Computed values

Na₄FePtO₆ [C2, no. 5] (at T = 600 K) was studied in r2SCAN+U, where its lattice thermal conductivity within one 100 nm grain (a) equals 2.6 W/(m K), its lattice thermal conductivity within one 100 nm grain (b) equals 2.4 W/(m K) and its lattice thermal conductivity within one 100 nm grain (c) equals 1.8 W/(m K).

Within r2SCAN, Li₃BP₂O₈ [P-1, no. 2] (at T = 300 K) is found to have a lattice thermal conductivity (a) of 3.2 W/(m K), a lattice thermal conductivity (b) of 3.1 W/(m K) and a lattice thermal conductivity (c) of 3.0 W/(m K).

Within r2SCAN, LaCuW₂O₈ [P-1, no. 2] is found to have a highest polar longitudinal frequency of 953 cm-1.

Within r2SCAN + SOC, n-type conduction in Ca₅As₃F [I4/mcm, no. 140] is found to have a Seebeck coefficient at 300 K (doping 1e+18 per cm³) of -526 μV/K, a Seebeck coefficient at 300 K (doping 1e+19 per cm³) of -330 μV/K, a Seebeck coefficient at 300 K (doping 1e+20 per cm³) of -152 μV/K and a Seebeck coefficient at 300 K (doping 1e+21 per cm³) of -46 μV/K.